DFT results

chalcopyrite CuGaSe2 by vdW-DF2 => calculated energy separation between the highest filled and lowest empty states 0.067 eV